Crystal & Space group & System & Method & Result \\
\hline
AgGaNiSc & P-3m1, no. 164 & - & TM & electronic density of states near the Fermi level (within about 0.2 eV) 0.529 states/eV per atom \\
AsLaPd & P-6m2, no. 187 & - & r2SCAN & electronic density of states near the Fermi level (within about 0.2 eV) 0.279 states/eV per atom; average electron speed at the Fermi level 3.211 10⁵ m/s; G_Hill 41.82 GPa; modulus of elasticity (Hill average) 110.0 GPa; elastic modulus C11 185.3 GPa; elastic modulus C12 102.9 GPa \\
AlPt6Y2 & C2/m, no. 12 & - & MVS & electronic density of states near the Fermi level (within about 0.2 eV) 0.409 states/eV per atom \\
Ag2In2MgSr & P-3m1, no. 164 & (0001)-plane biaxial strain: +1%, cell clamped out of plane & HSE12s & electronic density of states near the Fermi level (within about 0.2 eV) 0.391 states/eV per atom; ⟨σ_∥⟩ (tension positive) 1.329 GPa \\
Ge2V2W & P4/mbm, no. 127 & - & r2SCAN & electronic density of states near the Fermi level (within about 0.2 eV) 0.772 states/eV per atom; G_Hill 92.11 GPa; modulus of elasticity (Hill average) 239.8 GPa; elastic modulus C11 321.0 GPa; elastic modulus C12 207.5 GPa; elastic modulus C13 131.6 GPa \\
Hf4N3 & R-3m, no. 166 & - & r2SCAN & electronic density of states near the Fermi level (within about 0.2 eV) 0.310 states/eV per atom \\
AgPt6Sc & P4/mmm, no. 123 & +0.8% isotropic strain within the (001) plane & r²SCAN+SOC & electronic density of states near the Fermi level (within about 0.2 eV) 0.943 states/eV per atom; strain energy E_s 1.621 meV per atom; ⟨σ_∥⟩ (tension positive) 1.997 GPa \\
CdO2Sn & I-42d, no. 122 & at the lattice parameters of CdZnO2 & r2SCAN & electronic density of states near the Fermi level (within about 0.2 eV) 0.240 states/eV per atom \\